DFT results

Crystal; Space group; Case; Method; Quadrupole coupling eQVzz/h of ²⁵Mg [MHz]; Net spin on the atom (in its Voronoi cell) [electrons]
MgO; Fm-3m; B on Mg's site next to Sc on Mg's site, charge -1, spin 1/2, about Cs symmetry, nucleus: Mg with 6 O at 2.01 to 2.40 Å and 1 B at 2.33 Å, 2.33 Å from the atom with the most spin, mean of 2 alike; r²SCAN on HSE06 geometries; -2.72; 0.020